Compound  Space group  System  Method  Remark  Result  observed
orthorhombic HoSCl  Pmmn  uniaxial [001] strain of +1.5%  EV93  -  maximum site-projected spin moment 3.775 μB  -
tetragonal La$_{2}$NiO$_{4}$  I4/mmm  uniaxial [001] strain of +4.5%  DFT-r2SCAN  not the ground state  maximum site-projected spin moment 1.608 μB; σ$_{uniaxial}$ (tensile > 0) 8.379 GPa  unstrained La2NiO4 (phase not stated): ordered moment = 1.68 μB (for Ni, neutron diffraction)
GdSbO4  I41/a  -  DFT-r2SCAN  -  maximum site-projected spin moment 6.939 μB  -
hexagonal U$_{3}$O$_{8}$  -  starting from the Amm2 structure  PBEsol+SOC  doubtful: differences from other cells or methods may come from unequal k-meshes, smearings or other settings  maximum site-projected spin moment 0.527 μB; largest single-atom μ$_{orb}$ (magnitude) 0.849 μB  -